First-principles data

FeCo3PtNi3 (space group P4mm), +1% [001] uniaxial strain by GGA-PBE -> mean transverse normal strain -0.351 %
Mn2NiCuSb2 (space group R3m), -1.6% [0001] uniaxial strain by GGA-PBEsol -> mean transverse normal strain 0.453 %